First-principles data

We ran HISS on Sn2MnSe3S3 (Cm) (+1% biaxial strain in the (001) plane) and found that its largest on-site spin moment is 3.910 μB.
When KAlO2 (potassium metaaluminate) (No. 194) is calculated with mBJ, the average electron effective mass is 0.87 m0.
We ran r2SCAN meta-GGA on Ag4Cl5Cu (No. 160) (remark: doubtful: it relaxed to a cell whose proportions differ from the given one's by over 8%) and found that its calculated E_gap is 0.50 eV.
When BaBiCa (No. 129) is calculated with HSE06 hybrid DFT, the K0 is 22 GPa.